Crystal  Space group  System  Method  Remark  Lowest Xe ion impact energy that can deliver the threshold recoil for any residual damage [eV]  Minimum incident electron energy to transfer the threshold displacement energy (any surviving defect) [keV]
C  Fd-3m, No. 227  PKA on the C sublattice, PKA coordinated by 4 C, 184-atom supercell, 0 K, recoil direction [-1 -0.52 -0.09], 43° from the direction to a bonded neighbor, impact parameter 0.8 Å with the C atom 2.4 Å ahead  r2SCAN molecular dynamics  not checked against measurements; from the kinematics of one head-on collision with a free atom  122  175
Si  Fd-3m, No. 227  PKA on the Si sublattice, PKA coordinated by 4 Si, 144-atom supercell, 0 K, recoil direction [0.33 0.32 1], 30° from the direction to a bonded neighbor, impact parameter 1.2 Å with the Si atom 2.0 Å ahead  r2SCAN molecular dynamics  not checked against measurements; may be too low, as the damage wasn't relaxed; from the kinematics of one head-on collision with a free atom  40.8  245
AlN  P6_3mc, No. 186  PKA on the Al sublattice, wurtzite phase, PKA bonded to 4 N, 192 atoms, T = 0 K, launched ~3° off [11-20] and 33° off the vector to a bonded neighbor, aimed to miss the Al atom 3.1 Å ahead by 0.2 Å  r2SCAN molecular dynamics  not checked against measurements; from the kinematics of one head-on collision with a free atom  104  490
Si3N4  -  PKA on the N sublattice, beta-Si3N4, struck atom on a threefold rotation axis, 3 bonds to Si, simulation box of 182 atoms at 0 K, momentum transferred at approx. 3° to [11-20], 22° from the vector to a bonded atom, N atom 4.8 Å ahead and 0.2 Å off the recoil line  r2SCAN molecular dynamics  not checked against measurements; from the kinematics of one head-on collision with a free atom  89.3  170